DFT results

r²SCAN predicts that an extra Al atom in amorphous sp²-bonded BN (charge +1, mean over cells) (remark: the glass is a bond-switching model) has an elastic strain energy of the glass network at the start of migration of 1.44 eV.